DFT results

Task: estimate the r2SCAN meta-GGA result for an In atom (with a share of the trapped electrons; neighbours O at 2.10, 2.31 and 2.43 Å; nearest metal Zn at 2.64 Å; 2.85 Å from the defect) at interstitial H (charge -1; as a hydroxyl; nearest metals Ga at 2.3 Å, Ga at 2.5 Å, Zn at 2.8 Å, In at 2.9 Å and In at 3.0 Å) in amorphous form of InGaZnO₄ (remark: not checked against measurements; a learned potential made the glass; it may ionize in a larger cell; metals trap two of the electrons, and in HSE06 such forms are almost never as stable as charge +1; includes a lasting rearrangement of the glass; without the cell's charged background, about 0.2 eV higher per unit of positive charge; with the core hole its sign may differ).
Answer: initial-state In 1s binding-energy shift (relative to its element's mean in the defect-free film) 0.16 eV and initial-state In 1s binding-energy shift (relative to the same atom without the defect) -0.25 eV